Simulation summary

Crystal	Space group	Case	Method	Remark	Result
cubic V6FeIr	Pm-3, cubic	Al(Fe) center, 1 in 4	PET-OMat-S (machine-learned potential)	-	substitution energy -0.2 eV
orthorhombic Sc4CSe3	Cmmm, orthorhombic	-	GGA-PBEsol	-	density of electronic states g(E) within roughly 0.4 eV on either side of the Fermi level 0.356 states/eV per atom
monoclinic Ti3Ni2Si4	C2/m, monoclinic	-	MACE-MPA-0 (machine-learned potential)	without LO-TO splitting	highest phonon wavenumber at q = 0 (without LO–TO splitting) 421 1/cm
monoclinic GaAl5As4Sb2	P2, monoclinic	-	SevenNet-l3i5+D3(BJ) (machine-learned potential)	-	G_VRH 26.73 GPa; isotropic Young's modulus in the Voigt–Reuss–Hill (VRH) scheme 70.51 GPa; νH 0.319; Vickers hardness predicted by an empirical model 4.037 GPa
cubic TaMnFeSn	F-43m, cubic	V(Mn)^0 center, 32-atom cell	MS1	doubtful: the moment doesn't fit the electron count, so bands are partly filled on this k-mesh	computed energy gap between occupied and unoccupied states 0.000 eV
tetragonal YRhAu2	P4/mmm, tetragonal	Lu(Y) center, 1 in 8	MACE-MPA-0 (machine-learned potential)	-	substitution energy -0.3 eV
FeZn2	Cmcm	(001) surface, 10.5 Å film	r²SCAN	-	density of electronic states g(E) within roughly 0.2 eV on either side of the Fermi level 0.470 states/eV per atom; maximum local spin moment 3.005 μ_B
orthorhombic TiCuB	Cmcm, orthorhombic	C(B) center, 1 in 10	HSE	-	density of electronic states g(E) within roughly 0.4 eV on either side of the Fermi level 0.202 states/eV per atom
(11-20)-oriented rhombohedral RbAlSbH surface	R3m, rhombohedral	13.1 Å film	sX-LDA	-	computed minimum direct band gap 1.476 eV
(101)-oriented tetragonal Ti4Pd surface	I4/mmm, tetragonal	9.1 Å film	HSE	-	computed band gap 0.0 eV
Rb2MgHF3	Immm	(100) surface, 10.1 Å film	HSE	-	surface energy σ 0.3 J/m²
(110)-oriented cubic ScTiIrNi surface	F-43m, cubic	6.6 Å film	r²SCAN	-	mean nearest-neighbor separation 2.597 Å; height difference between the highest and lowest nuclei in the film 4.840 Å; minimum distance between any two atoms 2.474 Å
(10-10)-oriented trigonal Pt3GeBi5 surface	P31m, trigonal	5.7 Å film	r²SCAN	-	E_vac − EF 4.1 eV
(110)-oriented cubic Y2ZnIn surface	Fm-3m, cubic	10.3 Å film	HSE	-	computed band gap 0.0 eV
CaRuPtSi2	I-4m2	Ga substituting for Si, 1 in 10	r²SCAN	-	density of electronic states g(E) within roughly 0.4 eV on either side of the Fermi level 0.336 states/eV per atom
ScRuPtSn	I-4m2	Sb substituting for Sn, 1 in 8	TPSS	doubtful: it includes the strain energy of another functional's geometry	substitution energy 0.4 eV
hexagonal LuIr3B2	P6/mmm, hexagonal	V(B)^0 center, 36-atom cell	r²SCAN	-	mean outward displacement of first-shell atoms from the defect site 0.069 Å; maximum host-atom displacement Δr_max 0.196 Å
tetragonal Ni4Au3	I4/mmm, tetragonal	-	r²SCAN	-	V/N 14 Å3/atom
(110)-oriented monoclinic Sc4Te4Se surface	C2/m, monoclinic	11.3 Å film	r²SCAN	-	mean nearest-neighbor separation 2.732 Å; height difference between the highest and lowest nuclei in the film 11.39 Å; minimum distance between any two atoms 2.554 Å
trigonal PtPbAsO6	P312, trigonal	O(i)^0 center, 27-atom cell	HSE	-	density of electronic states g(E) within roughly 0.4 eV on either side of the Fermi level 0.143 states/eV per atom
rhombohedral UO2F2	R-3m, rhombohedral	nanosheet, 2 layers	HSE06+D3(BJ)	-	computed band gap 5.0 eV
triclinic Zn2CuAl2Te6	P1, triclinic	-	PET-OMat-S (machine-learned potential)	-	V/N 30 Å3/atom
cubic CaPt4Ag	F-43m, cubic	-	rev-vdW-DF2	-	density of electronic states g(E) within roughly 0.4 eV on either side of the Fermi level 0.541 states/eV per atom
(10-10)-oriented hexagonal EuHgPb surface	P6_3mc, hexagonal	8.6 Å film	GGA-PBEsol	-	E_vac − EF 4.1 eV
(100)-oriented tetragonal SrAl2Te4 surface	P4/nbm, tetragonal	12.3 Å film	GGA-PBEsol	-	EA 3.7 eV
(11-20)-oriented rhombohedral Hf2ZrTiN4 surface	R-3m, rhombohedral	7.9 Å film	rev-vdW-DF2	-	E_vac − EF 3.5 eV
orthorhombic CrPd6In	Pmmm, orthorhombic	Al(In) center, 1 in 4	PBEsol+DMFT	-	maximum dynamically screened moment of a d shell in the paramagnetic state 4.112 μ_B; largest equal-time local magnetic moment of any d shell 4.238 μ_B
Ga2AlP2Sb	Cm	-	MACE-MPA-0+D3(BJ) (machine-learned potential)	without LO-TO splitting	highest phonon wavenumber at q = 0 (without LO–TO splitting) 423 1/cm
(11-20)-oriented trigonal BaCo2F6 surface	P-31m, trigonal	5.3 Å film	r²SCAN	-	ionisation energy 5.5 eV
orthorhombic Ir2AuZn4	Cmmm, orthorhombic	V(Au)^0 center, 28-atom cell	HSE	-	density of electronic states g(E) within roughly 0.4 eV on either side of the Fermi level 0.237 states/eV per atom
trigonal Ba5Co5O14	P-3m1, trigonal	S(O) center (site 1 of 3), 1 in 14	WC	doubtful: it includes the strain energy of another functional's geometry	substitution energy 1.8 eV
monoclinic Na2ScSbSe2S2	P2/m, monoclinic	-	PET-OMat-S+D3(BJ) (machine-learned potential)	-	B0 47 GPa